DFT results

We ran GGA-PBEsol on Sc4Mo12N21 (Cm, no. 8) and found that its G is 184 GPa and its E is 457 GPa.
When LiBa8Mg2MnMo4O24 (I4/mmm, no. 139) is calculated with r2SCAN+U (remark: the magnetic order is undecided), the largest atomic magnetic moment is 3.33 μB, the saturation magnetisation μ_0M_s is 0.09 T and the energy gain of the FM state over the most stable alternative spin configuration is 0.0 meV per magnetic atom.
We ran r2SCAN+rVV10 on K3(N3)S (Pnma, no. 62) and found that its E_form is -0.58 eV per atom.
When NiCu16ZnGe6 (Pm) is calculated with HSE, the net magnetization is 0.00 μB/atom.
When PdV2F12 (P-1, no. 2) is calculated with r2SCAN+U+rVV10, the V/N is 12.4 Å³ per atom.
We ran r2SCAN+U+rVV10 on NiMoO4 (P2/c, no. 13) and found that its net magnetization is 0.00 μB/atom.
When In31TcO32 (P4mm, no. 99) is calculated with r²SCAN, the G is 27 GPa and the E is 75 GPa.
We ran PBE0 on Tl3PaF8 (Pm-3m) and found that its net magnetization is 0.00 μB/atom.
When the (010) surface of LaY3Hf2Ta2N10 (Pm, no. 6) is calculated with GGA-PBEsol, the ionization potential (IP) is 3.59 eV.
We ran r²SCAN on Li2Hf3N4 (P6_3mc, no. 186) and found that its density ρ is 10.40 g/cm3, its energy relative to the most stable decomposition products is 112 meV atom⁻¹, its cohesive energy is 6.11 eV per atom and its density of states at the Fermi level is 0.15 per eV per atom.
When InOF (P6_3mc, no. 186) is calculated with r2SCAN+rVV10, the calculated bandgap energy is 2.13 eV.
We ran r²SCAN on the (10-10) surface of LiSiB (P6_3mc, no. 186) and found that its surface energy γ is 1.27 J m⁻².